DFT results

formula & symmetry & case & method & remark & result \\
\hline
AuAg4In & P3m1 & (11-20) surface, 7.4 Å film & DFT-r2SCAN & - & ⟨dNN⟩ 2.796 Å; slab thickness between the outermost nuclei 6.857 Å; shortest interatomic distance 2.657 Å \\
LiPtSn & F-43m & - & r2SCAN+rVV10 & - & density of states N(E) averaged over approximately EF ± 0.4 eV 0.436 states/eV per atom \\
tetragonal TiSiSb (100) & P4/nmm, no. 129 & thickness t = 10.8 Å & DFT-r2SCAN & - & density of states N(E) averaged over approximately EF ± 0.2 eV 0.585 states/eV per atom \\
LaRhNiAl2 & P4/nmm & (100) surface, 4.3 Å film & DFT-HSE06 & - & density of states N(E) averaged over approximately EF ± 0.2 eV 0.431 states/eV per atom \\
orthorhombic MgScGa (001) & Pnma, no. 62 & thickness t = 16.6 Å & PET-OMAD-S (machine-learned potential) & - & surface energy γ 1.27 J/m2 \\
Co2Ni3Al2 & C2/m & (100) surface, 7.5 Å film & DFT-HSE06 & doubtful: the cells may be in different spin or electronic states, so their differences needn't come from the stated change & net magnetic moment μ 0.67 μB/atom \\
tetragonal La2Pt2Pd4B & I4/mmm, no. 139 & neutral nitrogen in an interstitial position, supercell size: 36 atoms & MS-PBEl & - & density of states N(E) averaged over approximately EF ± 0.4 eV 0.291 states/eV per atom \\
ZrTiSn2S8 & P2/m & - & optB88-vdW & - & density of states N(E) averaged over approximately EF ± 0.4 eV 0.196 states/eV per atom \\
ThSi2-type yttrium disilicide & - & - & TPSS & - & density of states N(E) averaged over approximately EF ± 0.4 eV 0.448 states/eV per atom \\
monoclinic Cd3ZnS3Te (010) & Cm, no. 8 & thickness t = 10.3 Å & DFT (LDA) & doubtful: it includes the strain energy of another functional's geometry & surface energy γ 0.37 J/m2 \\
trigonal NiSe2 (nickel diselenide) & P-3m1, no. 164 & atomically thin sheet, thickness of 5 layers & DFT (LDA) & - & density of states N(E) averaged over approximately EF ± 0.2 eV 0.471 states/eV per atom \\
monoclinic BaCa3Zn4Sn4 & Cm, no. 8 & - & DFT-PBEsol & - & cell volume per atom 24.5 Å^3/atom \\
rhombohedral Y8CSe3S4 & R-3m, no. 166 & - & DFT-PBEsol & - & density of states N(E) averaged over approximately EF ± 0.4 eV 0.340 states/eV per atom \\
cubic PdCuAl2 (110) & Fm-3m, no. 225 & thickness t = 8.5 Å & DFT-HSE06 & - & work function φ 4.77 eV \\
orthorhombic Pd4Au3 (010) & Immm, no. 71 & thickness t = 7.9 Å & DFT-r2SCAN & - & density of states N(E) averaged over approximately EF ± 0.2 eV 1.076 states/eV per atom \\
cubic PuGe3 & Pm-3m, no. 221 & - & DFT-PBEsol & not the ground state & density of states N(E) averaged over approximately EF ± 0.2 eV 1.598 states/eV per atom; average Fermi velocity 2.103 10⁵ m/s; spin polarisation of the electronic states near the Fermi level 61.54 %; largest local magnetic moment (spin contribution) 4.568 μB \\